formula  symmetry  theory  energy of formation [eV per atom]
AgCrTiS4  #1  DFT (r2SCAN)  -1.05
Ba6Y2Co4O15  #13  r2SCAN+U  -2.56
Cs3Rb3CaCl8  #166  r2SCAN+rVV10  -2.39
CsC2N2I3  #59  r2SCAN+rVV10  -0.03
Pd3RhTe8  C2/m  r2SCAN+rVV10  -0.38
TiNiCuIn  #216  DFT (r2SCAN)  -0.28
C12H13NO4  #2  r2SCAN+rVV10  -0.30
BaInAs  #156  r2SCAN+rVV10  -0.90
BiCuTeO6  #13  r2SCAN+U  -0.95